Calculated properties

When the reaction Se-Se + H2O → Se-OH + H-Se of one molecule with one Se-Se bond in As<sub>2</sub>Se<sub>3</sub> glass (at one 2.37 Å bond picked as typical, with the attacked Se bonded to 1 Se and 1 As, and the leaving Se to 1 Se and 1 As at an angle of 101° to the bond, with the molecule beside it, before it reacts) is calculated with r2SCAN+rVV10 (remark: a learned potential made the glass), the attacked selenium to leaving selenium distance is 2.33 Å, the Se···O separation of the attacked centre and the guest molecule's O is 3.92 Å, the separation of the migrating hydrogen from the molecule-derived oxygen is 0.98 Å and the d(Se_leaving–H_transferred) is 2.36 Å.